Calculated properties

CoNiGa2Ge (space group P3m1), (11-20) surface by RPBE → adsorption energy of H by RPBE -0.14 eV, adsorption energy of S by RPBE -0.90 eV, adsorption energy of H less that of S by RPBE 0.76 eV
(103) Ni2ThGe2 surface (space group I4/mmm) by RPBE → adsorption energy of H by RPBE 0.01 eV